First-principles data

At the r²SCAN level, trigonal Ag₈AuF₆ (P3̄) shows a cell volume per atom of 15.5 Å³/atom. At the r²SCAN level, Li6BeO4 (P63mc) shows a cell volume per atom of 7.6 Å³/atom. According to r²SCAN, tetragonal BaPd₂InSn (P4/nmm) has a cell volume per atom of 24.6 Å³/atom. At the r²SCAN level, tetragonal CaCeO₂Te (I4mm) shows a cell volume per atom of 19.9 Å³/atom. According to r²SCAN, K3ReClF6 (P4/mbm) has a cell volume per atom of 18.2 Å³/atom. According to r²SCAN, hexagonal Ba₅Ga₂Al₃Ge (P6̄m2) has a cell volume per atom of 30.5 Å³/atom. According to r2SCAN+rVV10, monoclinic La₄YSe₇ (Cm) has a cell volume per atom of 29.0 Å³/atom. At the r2SCAN+rVV10 level, Ba2USe2S2 (I4/mmm) shows a cell volume per atom of 31.9 Å³/atom.